wurtzite beryllium oxide, interstitial Pd | r2SCAN with HSE06 band edges (remark: a lower state may be missing; less sure for a partly filled d or f shell; the host's gap may be too narrow) | transition level above valence band (+1/0): 4.18 eV | transition level below conduction band (+1/0): 5.38 eV | transition level above valence band (0/-2): 7.47 eV | transition level below conduction band (0/-2): 2.09 eV